Crystal & Space group & System & Method & Remark & γ$_{surf}$ [J/m²] \\
\hline
Al5 Au1 Pt1 Sr1 & Imm2, orthorhombic & (100)-oriented surface, 8.2 Å film & r²SCAN+D3(BJ)-ATM & - & 1.39 \\
Hf3Zr3AuSb2 & P-62m & (10-10) surface, 20.0 Å film & HSE06 & doubtful: it includes the strain energy of another functional's geometry & 1.84 \\